Computed values

With r²SCAN, we obtain for Sr₃Ga₅ in P6₃/mmc a shear modulus of 29 GPa and an E-modulus of 71 GPa.

With GGA-PBEsol, we obtain for LaW₄O₁₂ in Im3̄m a shear modulus of 125 GPa and an E-modulus of 320 GPa.

With r²SCAN+rVV10, we obtain for BaMn2O4 in P21/c a shear modulus of 47 GPa and an E-modulus of 122 GPa.

Calculations on KBS₂ in R3̄c with r²SCAN+rVV10 yield a shear modulus of 7 GPa and an E-modulus of 18 GPa.

With r²SCAN, we obtain for A-site-ordered perovskite CaCu₃V₄O₁₂ a shear modulus of 124 GPa and an E-modulus of 317 GPa.

With r²SCAN, we obtain for LaNi₂B₂ in C2/c a shear modulus of 52 GPa and an E-modulus of 141 GPa.

Calculations on SrTh₃As₄ in Pmmm with r²SCAN+rVV10 yield a shear modulus of 50 GPa and an E-modulus of 127 GPa.

Calculations on Sc₆CuAl₃ in C2/m with r²SCAN yield a shear modulus of 42 GPa and an E-modulus of 106 GPa.

Calculations on Ti2Mo4Si5 in Ibam with r²SCAN yield a shear modulus of 113 GPa and an E-modulus of 288 GPa.

Calculations on LaMgSi in I4/mmm with r²SCAN+rVV10 yield a shear modulus of 43 GPa and an E-modulus of 103 GPa.

Calculations on ScRuIn in I4mm with r²SCAN yield a shear modulus of 68 GPa and an E-modulus of 174 GPa.

With r²SCAN+rVV10, we obtain for Y₇Pd₂Te₂ in Imm2 a shear modulus of 29 GPa and an E-modulus of 76 GPa.